Computed values

Within r²SCAN + spin-orbit coupling, BiZn₂O₂(PO₄) (Pnma) is found to have a spin splitting ΔE_VB of 0.00 meV, a spin-splitting parameter α of the valence band of 0.00 eV Å, a CB spin splitting of 0.00 meV and a spin-splitting coefficient α for conduction electrons of 0.00 eV Å.
Within DFT-r2SCAN, VCoNi₂ (Amm2) (remark: metallic, and in good metals electrons carry most of the heat) is found to have a bulk/shear modulus ratio of 2.11, a compressional wave velocity of 6.44 km/s, a transverse speed of sound of 3.47 km/s, a Debye sound velocity v_D of 3.87 km/s, a T_Debye of 520 K and a minimum lattice thermal conductivity κ_min of 1.5 W/m·K.
Rh₄ZnGe₂ (P4/mmm) was studied in DFT-r2SCAN, where its Ge 4p orbital occupancy per atom equals 2.8 and its Ge 4p-band center vs. E_F (occupied states) equals -4.34 eV.
Within DFT-r2SCAN, CuPdP2O7 (C2/c) is found to have a shear modulus of 34.5 GPa, a Young modulus of 87.7 GPa, a Poisson's ratio (μ) of 0.27, a ρ of 4.26 g/cm3, a bulk modulus of 58.0 GPa and a universal elastic anisotropy index of 4.7.
In2Se (I41/amd) was studied in r²SCAN+rVV10, where its free-carrier plasma frequency equals 2.98 eV, its RMS Fermi velocity equals 5.85 ×10⁵ m/s, its ρλ equals 39.8 ×10⁻¹⁶ Ω m², its minimum plasma energy ħω_p equals 2.84 eV, its largest intraband plasma frequency equals 3.24 eV and its ρλ product along the best axis equals 37.5 ×10⁻¹⁶ Ω m².
Mg₄PtZn (F4̄3m) was studied in DFT-r2SCAN, where its elastic tensor component C11 equals 110 GPa, its elastic tensor component C12 equals 28.0 GPa and its elastic tensor component C44 equals 19.5 GPa.
Within DFT-r2SCAN, ScZr (Cmcm) is found to have an unscreened plasma energy of the conduction electrons of 3.58 eV, a lowest of the three principal unscreened plasma energies of 3.19 eV, a lowest plasmon excitation energy of 14.67 eV, a total solar absorptance of an opaque surface of 42 %, a daylight transmission at 10 nm thickness of 15 % and a hyperbolic window width of 0.00 eV.
La₃SbO₇ (Cmcm) was studied in r²SCAN + spin-orbit coupling, where its E_g (r2SCAN+SOC) equals 3.65 eV.